Computed values

Calculations on Na2GaAlO4 in C2/m with HSE06@PBE yield a calculated lowest direct bandgap of 5.784 eV.
With Tersoff (force field), we obtain for 4H-silicon carbide a total energy with respect to the P3m1 structure of -407.1 meV atom⁻¹.
Calculations on ordered Hf0.5Ti0.5Te2 in P-3m1 with r²SCAN yield a density of states within about 0.2 eV of the Fermi energy of 0.323 states/eV per atom.
Calculations on HfSSe in P21/m with optB88-vdW yield a volume per atom of 24.2 Å³ per atom.
With rSCAN, we obtain for ordered W0.5Mo0.5Te2 in P-6m2 (remark: doubtful) a mh* (harmonic average over directions) of 0.543 m₀.
Calculations on LaYO3 in P3m1 with HSE06@PBE yield a calculated lowest direct bandgap of 6.275 eV.
Calculations on Na4PtPdF12 in R-3m with GGA-PBE yield an enthalpy of formation of -1.99 eV/atom.
Calculations on Ag5CuSn2 in Pmm2 (-2% biaxial strain in the (010) plane) with r²SCAN yield a density of states within about 0.2 eV of the Fermi energy of 0.264 states/eV per atom.
Calculations on InGaAlSb3 in Imm2 (-1% biaxial strain in the (100) plane) with B3LYP yield a calculated bandgap energy of 1.23 eV.
Calculations on SiGe in Cm (+2.4% uniaxial strain along [010]) with CHGNet 0.3.0 (machine-learned potential) yield an energy difference ΔE with respect to the unstrained lattice of 1.149 meV atom⁻¹ and a σ_uniaxial (tensile > 0) of 0.652 GPa.
Calculations on wurtzite indium phosphide with PET-OMAD-S+D3(BJ) (machine-learned potential) yield a lowest zone-center optical phonon frequency (negative if imaginary) of 50.31 cm-1.
With r²SCAN, we obtain for lead iron tantalate in Fm-3m (no spin) a lattice parameter along the a axis of 7.838 Å, a ρ_calc of 10.31 g/cm^3 and an average nearest-neighbor distance ⟨dNN⟩ of 2.105 Å.